Simulation summary

am-InGaZnO4, O atom (bonded to 1 In, 1 Ga and 2 Zn; 2.91 Å from the defect) at an O vacancy (charge 0; the missing O was bonded to 2 In, 1 Ga and 1 Zn; nearest metals In at 2.0 Å, In at 2.1 Å, Ga at 2.4 Å, Zn at 2.4 Å and In at 3.2 Å) / r2SCAN (remark: such values missed their lab check; a learned potential made the glass; the sign means little, as η is near 1) / ¹⁷O QCC (C_Q) -1.52 MHz / quadrupole asymmetry parameter η 0.94